We ran LDA on W3MoSe8 [P-6m2] (+3% uniaxial strain along [11-20]) and found that its computed smallest direct gap is 1.121 eV. When Zr2MoN3 [P-3m1] is calculated with WC, the volume is 11.3 Å³ per atom. We ran GGA-PBE on pyrochlore Cd<sub>2</sub>Sb<sub>2</sub>O<sub>7</sub> (-3% biaxial strain in the (001) plane) and found that its density is 7.017 g/cm³, its mean distance to the nearest neighbour is 2.047 Å, its shortest distance from O to its first shell of neighbours is 1.961 Å, its longest distance from O to its first shell of neighbours is 2.236 Å and its strain normal to the (001) plane is 2.449 %. We ran PW91 on ordered Mg<sub>0.2</sub>Hg<sub>0.2</sub>Zn<sub>0.6</sub>S [R3m] and found that its elastic Debye temperature is 270.3 K. When Cs<sub>2</sub>CaZnBr<sub>6</sub> [Fm-3m] is calculated with PET-OMat-S+D3(BJ) (machine-learned potential), the lowest optical phonon at the zone centre (negative if imaginary) is 16.02 cm⁻¹. We ran PBE+D3(BJ) on CdI2-type SnSe<sub>2</sub> (-2% uniaxial strain along [1-100]) and found that its mean transverse strain is 0.647 %. We ran MACE-MPA-0 (machine-learned potential) on Ti<sub>2</sub>HfC<sub>3</sub> [I4/mmm] and found that its elastic constant C44 is 171.2 GPa, its Poisson's ratio (Hill average) is 0.189, its longitudinal speed of sound in a polycrystal is 8.053 km/s, its transverse speed of sound in a polycrystal is 4.989 km/s and its elastic Debye temperature is 733.7 K. We ran MS2 on WTi₂CN₂ [P3m1, trigonal] and found that its volume is 9.8 Å³ per atom. When wurtzite CuCl [P6<sub>3</sub>mc] (+2% uniaxial strain along [1-100]) is calculated with PET-OMat-S+D3(BJ) (machine-learned potential), the lowest optical phonon at the zone centre (negative if imaginary) is 28.12 cm⁻¹. When TaNbS<sub>5</sub> [Amm2] is calculated with GGA-PBEsol, the volume is 23.8 Å³ per atom. We ran GGA-PBE on GaAl<sub>2</sub>BN<sub>4</sub> [Pm] (at 6 GPa) and found that its volume is 9.4 Å³ per atom. When orthorhombic GeS [Pnma] (+2.4% biaxial strain in the (100) plane) is calculated with HSE06@PBE, the computed band gap is 2.01 eV. As measured, unstrained GeS (orthorhombic, Pnma) has a band gap of 1.65 eV (direct). We ran MS2 on CaFeOS [Cmc21] (-1.5% biaxial strain in the (001) plane) and found that its largest spin moment on one atom is 3.208 μB. When a sheet of Cd2ZnCl6 is calculated with LDA, the electron affinity is 3.84 eV. We ran PET-OMAD-S (machine-learned potential) on ordered Ge<sub>0.875</sub>Si<sub>0.125</sub> [P3m1] (-2.25% uniaxial strain along [11-20], other dimensions held) (remark: without LO-TO splitting) and found that its highest zone-center phonon frequency is 392 cm⁻¹. We ran GGA-PBEsol on CrFeCo4Ge2 [R-3m] and found that its volume is 11.3 Å³ per atom. We ran r²SCAN on NbWCP [Pmma] and found that its density of states within about 0.2 eV of the Fermi level is 0.467 states/eV per atom. When Pd<sub>3</sub>Au<sub>3</sub>Sn<sub>2</sub> [Pmm2] is calculated with r²SCAN, the lattice constant a is 4.695 Å, the lattice constant b is 5.957 Å, the lattice constant c is 4.979 Å, the density is 13.68 g/cm³, the mean distance to the nearest neighbour is 2.836 Å and the shortest distance from Au to its first shell of neighbours is 2.816 Å. We ran PBEsol+U on LiCrAsCl [P3m1] and found that its volume is 17.9 Å³ per atom. We ran GGA-PBE on La6CoNi6Al16 [Fm-3m] and found that its largest spin moment on one atom is 0.000 μB. When PbCd<sub>2</sub>SeTe<sub>2</sub> [Imm2] (at 6 GPa) is calculated with r²SCAN, the computed smallest direct gap is 1.605 eV. We ran PET-OMat-S (machine-learned potential) on ordered Ga<sub>0.2</sub>Sc<sub>0.8</sub>N [I4/m] and found that its shear modulus (Hill average) is 126.5 GPa, its Young's modulus (Hill average) is 311.0 GPa, its elastic constant C11 is 342.3 GPa, its elastic constant C12 is 123.0 GPa, its elastic constant C13 is 112.5 GPa and its elastic constant C33 is 341.4 GPa. We ran GGA-PBEsol on YScN<sub>2</sub> [R-3m] and found that its volume is 12.7 Å³ per atom. When wurtzite ZnO [P63mc] is calculated with GGA-PBEsol (remark: doubtful), the static dielectric constant is 10.6. Experimentally, it has a static permittivity of 8.33. We ran Stillinger-Weber (force field) on ordered Cd<sub>0.5</sub>Zn<sub>0.5</sub>Te [P3m1] and found that its volume is 31.0 Å³ per atom. When W<sub>6</sub>AlSiC<sub>4</sub> [P-6m2] is calculated with PET-OMat-S (machine-learned potential), the bulk modulus is 251 GPa. We ran PET-OMAD-S (machine-learned potential) on NbTiSiGe [Pmmm] and found that its volume is 15.5 Å³ per atom. When Mg3ZnO4 [Pm-3m] is calculated with optB88-vdW, the transverse speed of sound in a polycrystal is 5.059 km/s and the elastic Debye temperature is 778.8 K. When ordered Sn<sub>0.5</sub>Ge<sub>0.5</sub>O<sub>2</sub> [Cmmm] (+1.5% uniaxial strain along [001]) is calculated with PET-MAD-S 1.6 (machine-learned potential), the volume is 10.7 Å³ per atom. When a nanosheet of GeSb<sub>2</sub>Se<sub>2</sub>Te<sub>2</sub> is calculated with LDA (remark: doubtful), the ionization potential is 5.24 eV. We ran MACE-MPA-0 (machine-learned potential) on SnCd<sub>2</sub>ZnO<sub>4</sub> [P3m1] and found that its elastic constant C11 is 83.98 GPa, its elastic constant C12 is 89.19 GPa, its elastic constant C13 is 75.22 GPa, its elastic constant C33 is 120.2 GPa and its elastic constant C44 is -164.8 GPa. When La<sub>4</sub>BiSb [Cmmm] is calculated with GGA-PBE, the density of states within about 0.4 eV of the Fermi level is 1.183 states/eV per atom and the energy relative to the I4mm order is -0.696 meV/atom.